DFT results

transition-state theory on rev-vdW-DF2//r2SCAN+rVV10 run on amorphous Si₃N₄ with 4.3×10¹⁴ cm⁻² NH₂ and 4.3×10¹⁴ cm⁻² NH, (cyclopentadienyl)tris(dimethylamido)hafnium adsorbed on a full inhibitor layer of pivalic acid (bound by tBuCOOH + NH2* → C5H9O2* + NH3; 3.4 per nm²), surface cell area 1.16 nm² (remark: not checked against measurements; one patch of a glass that a learned potential made; the slab has a lower form; with estimated vibrations) finished: log10 of the rate constant of molecular desorption in s⁻¹ (150 °C) = 12.4
transition-state theory on optB88-vdW//r2SCAN+rVV10 run on bare (0001) face of ruthenium, tetrakis(dimethylamido)hafnium adsorbed on a full inhibitor layer of butanoic acid (bound by nPrCOOH → C4H7O2* + ½ H2; 6.3 per nm²), less one molecule per cell,, surface cell area 1.57 nm² (remark: not checked against measurements; with estimated vibrations) finished: log10 of the rate constant of molecular desorption in s⁻¹ (150 °C) = 11.3, log10 of the rate constant of molecular desorption in s⁻¹ (250 °C) = 12.8
transition-state theory on r2SCAN+rVV10 run on bare (110) face of molybdenum, tetrakis(dimethylamido)hafnium adsorbed on a full inhibitor layer of (dimethylamino)trimethylsilane (bound by SiMe3(NMe2) → SiC5H14N* + ½ H2; 2.0 per nm²), surface cell area 1.54 nm² (remark: not checked against measurements; with estimated vibrations) finished: log10 of the rate constant of molecular desorption in s⁻¹ (150 °C) = 12.8
transition-state theory on optB88-vdW//r2SCAN+rVV10 run on bare W(110), trichloro(cyclopentadienyl)hafnium adsorbed on a full inhibitor layer of acetic acid (bound by AcOH → C2H3O2* + ½ H2; 7.4 per nm²), 1.48 nm² cell (remark: not checked against measurements; with estimated vibrations) finished: log10 of the rate constant of molecular desorption in s⁻¹ (150 °C) = 10.8, log10 of the rate constant of molecular desorption in s⁻¹ (250 °C) = 12.2, log10 of the rate constant of molecular desorption in s⁻¹ (350 °C) = 13.1